Simulation summary

cubic TiRu(110) on pyrochlore La<sub>2</sub>Zr<sub>2</sub>O<sub>7</sub>(110) was studied in r2SCAN+rVV10, where its shortest distance across equals 1.99 Å and its interface dipole equals 1.94 eV.

Within r2SCAN+rVV10, cubic BaZrO<sub>3</sub>(100) on β-Mo<sub>2</sub>N(001) (remark: this method missed its lab check) is found to have a static permittivity of the film's bulk crystal along the normal of 50.1 and an electronic permittivity of the film's bulk crystal along the normal of 4.51.

amorphous Nb<sub>0.9</sub>Sc<sub>0.1</sub>O<sub>2.4</sub> deposited on 4H-SiC was studied in dielectric-dependent PBE0 (remark: a learned potential made the glass), where its calculated insulator gap equals 5.427 eV.

Within r2SCAN+rVV10, single-layer HfSe<sub>2</sub> contacted by Nb(110) is found to have a unrelaxed work of separation of 1.758 J/m², a spacing of 2.22 Å, a work function of the contact of 4.699 eV and a change of vacuum level on adding the sheet of 0.068 eV.

Within r2SCAN+rVV10, cubic CoSi(110) on CsCl-type NdHg(110) is found to have a work of separation of 2.52 J/m², a shortest distance across of 2.70 Å and a contact potential of 1.63 eV.

Within HSE06 + spin-orbit coupling, the GaSb<sub>0.75</sub>As<sub>0.25</sub>–InAs heterointerface grown on InP<sub>0.8125</sub>Sb<sub>0.1875</sub>(001) is found to have an electron barrier from the first layer into the second of -0.676 eV, a hole barrier from the first layer into the second of 0.438 eV, a calculated first layer's gap of 0.551 eV and a calculated second layer's gap of 0.313 eV.

Within r2SCAN with HSE06 band edges, YNi3 on AlP(001) (remark: this method failed its lab check) is found to have an electron barrier of 0.25 eV and a hole barrier of 2.01 eV.

Within r2SCAN+rVV10 with HSE06 band edges, orthorhombic AlGaN<sub>2</sub>(100) [wurtzite (11-20)] on top of palmierite-type Sr<sub>3</sub>V<sub>2</sub>O<sub>8</sub>(01-12) is found to have a valence offset (film less substrate) of 1.47 eV and a conduction offset (film less substrate) of 0.63 eV.

Within r²SCAN, crystalline Y on amorphous ZrO2 with 7 O/nm² between them (remark: a learned potential made the glass) is found to have a work function of the parted electrode of 3.129 eV and a unrelaxed work of separation of 4.393 J/m².

Within r²SCAN, the LaGa<sub>2</sub>/InAlP<sub>2</sub>(110) contact is found to have an interface energy of 0.26 J/m².

Within r2SCAN+rVV10, Cu(001)/B-terminated aluminium diboride-structured MgB<sub>2</sub>(10−14) is found to have a work of separation of 2.54 J/m², a work of adhesion (at most twice the metal's surface energy) of 2.54 J/m², a contact angle of 75 degrees and a spacing of 0.59 Å.

the β-AlGa<sub>0.5</sub>In<sub>0.5</sub>O<sub>3</sub>–β-Al<sub>0.5</sub>In<sub>0.25</sub>Ga<sub>1.25</sub>O<sub>3</sub> heterointerface grown on β-In<sub>0.25</sub>Ga<sub>1.75</sub>O<sub>3</sub>(010) was studied in a dielectric-dependent hybrid + spin-orbit coupling (remark: this method failed a lab check: barrier for holes), where its hole barrier from the first layer into the second equals -0.133 eV.